Computed values

With hybrid DFT (HSE06), we obtain for Cu8MnSn3Se4S8 [Cm] a computed band gap of 0.00 eV.

With r2SCAN, Reuss's bound at 300 K, we obtain for anti-CdI2-type ditantalum carbide a bulk modulus (Reuss bound) at room temperature calculated with r²SCAN of 266.5 GPa.

With DFT (r2SCAN), we obtain for Ba4Nb2WO12 [R3m] a formation energy from the elements of -3.10 eV/atom.

With DFT (r2SCAN), we obtain for rhombohedral Mg<sub>2</sub>Sc<sub>3</sub>CrS<sub>8</sub> [R-3m, #166] a density ρ of 2.79 g/cc, an energy relative to competing phases of 21 meV/atom and a cohesive energy (E<sub>coh</sub>) of 4.88 eV/atom.

Calculations on interstitial As in Ca2Bi10O17 [P1] with r2SCAN+rVV10, against HSE06's band edges yield an E<sub>C</sub> − E<sub>D</sub> of 1.21 eV, an acceptor charge transition level referenced to the VBM of 2.27 eV and a min(E<sub>T</sub> − E<sub>V</sub>, E<sub>C</sub> − E<sub>T</sub>) for the deepest defect level of 1.60 eV.

Calculations on Sr4V4O11 [C2/c] with hybrid DFT (HSE06) yield a computed band gap of 1.68 eV.

With DFT (r2SCAN), we obtain for orthorhombic ZrFe<sub>5</sub>Si<sub>3</sub> [Pnma, #62] a shear modulus of 80 GPa and a Young's modulus (Y) of 204 GPa.

With DFT (r2SCAN), we obtain for Sn5O2(PO4)2 [P-1] a density ρ of 4.55 g/cc, an energy relative to competing phases of 0 meV/atom and a cohesive energy (E<sub>coh</sub>) of 4.88 eV/atom.